DFT results

1. the reaction Al(Me-amd)(CH3)2* → Al(Me-amd)(CH3)* + CH3* on Al/Ir-terminated IrAl(110), Me-amd: N,N'-dimethylacetamidinate: harmonic transition-state theory on rev-vdW-DF2 (remark: this method missed its lab check on barriers; the barrier may be too low, as DFT didn't follow the whole path) log10(k$_f$/s⁻¹) at 200 °C 8.7, log10(k$_f$/s⁻¹) at 300 °C 9.4, log10(k$_f$/s⁻¹) at 400 °C 9.9, log10(k$_{rev}$/s⁻¹) at 300 °C, per site at unit coverages 3.4, reactive sticking coefficient at 300 °C (log10) 0.0
2. splitting of chemisorbed AlH(CH$_3$) into adsorbed Al(CH$_3$) and a hydrogen adatom on Al-terminated RuAl(100): harmonic transition-state theory on rev-vdW-DF2 (remark: this method missed its lab check on barriers) log10(k$_f$/s⁻¹) at 200 °C 3.3, log10(k$_f$/s⁻¹) at 300 °C 4.9, log10(k$_f$/s⁻¹) at 400 °C 6.1, log10(k$_{rev}$/s⁻¹) at 300 °C, per site at unit coverages 10.7
3. the reaction SiH3SiHSiH3* → SiH3SiH* + SiH3* on Si-terminated MnP-type RhSi(011) (axes b < a < c): harmonic transition-state theory on RPBE//rev-vdW-DF2 (remark: an adsorbate has partly split) log10(k$_f$/s⁻¹) at 200 °C 9.4, log10(k$_f$/s⁻¹) at 300 °C 10.2, log10(k$_f$/s⁻¹) at 400 °C 10.7
4. elementary step CHCCHCCF$_2$* + * → CCCHCCF$_2$* + H* on θ-CuAl$_2$(001) with Al termination: harmonic transition-state theory on r²SCAN+rVV10//rev-vdW-DF2 (remark: the same calculation in rev-vdW-DF2 missed its lab check on barriers) log10(k$_f$/s⁻¹) at 200 °C -0.1, log10(k$_f$/s⁻¹) at 300 °C 2.2, log10(k$_f$/s⁻¹) at 400 °C 3.9, log10(k$_{rev}$/s⁻¹) at 300 °C, per site at unit coverages 5.6, reactive sticking coefficient at 300 °C (log10) 0.0